Computed values

[DFT (r2SCAN)] Al5P2As2Sb (Imm2): volume per atom = 23.1 Å3/atom
[DFT (PBE)] Ru3Rh (P-6m2), neutral Rh-on-Ru antisite (next to 12 Ru), 36-atom cell: DOS within ~0.4 eV of E_F = 0.961 states/eV per atom
[DFT (PBE)] ordered In0.5Al0.5N (P3m1): length of lattice vector a = 3.344 Å, unit cell dimension c = 10.96 Å
[r2SCAN+rVV10] Nb1 Se4 W1, 2D slab: work function φ = 5.54 eV
[PET-OMat-S+D3(BJ) (machine-learned potential)] ordered InSe0.5S0.5 (P63mc): wavenumber of the lowest-lying optical phonon at the Brillouin zone centre (negative if imaginary) = 18.81 cm-1
[DFT (PBEsol)] Ag2 La1 Na1 Zn2 (Cm), (010)-oriented surface, film thickness 4.7 Å: surface formation energy = 0.90 J m⁻²
[r2SCAN+D4] InAs, (110) film, about 9 Å thick, with P for the outermost As: VBM depth below vacuum = 5.34 eV
[rev-vdW-DF2] bulk Janus 3R-MoSSe, 2D slab, N = 2 layers (remark: doubtful): CBM depth below vacuum = 3.73 eV
[DFT (PBEsol)] Pd1 Pt1 Si2 (Pmn21) (remark: doubtful: it includes the strain energy of another functional's geometry): E_f = -0.68 eV atom⁻¹
[DFT-LDA] As2 In3 P1 (Imm2), (010)-oriented surface, film thickness 19.0 Å: nearest-neighbor distance averaged over all atoms = 2.546 Å, extent of the slab's atomic coordinates along the surface normal = 17.36 Å, min. internuclear distance = 2.495 Å
[DFT (PBEsol)] tetragonal rutile vanadium dioxide: length of lattice vector a = 4.540 Å, unit cell dimension c = 2.807 Å; vs experimental value: a = 4.555, c = 2.851 Å (rutile, metallic phase, above 340 K transition)
[PET-OMat-S (machine-learned potential)] CoAg2Sn2 (P-6m2), (11-20) surface, 8.8 Å film: surface formation energy = 0.81 J m⁻²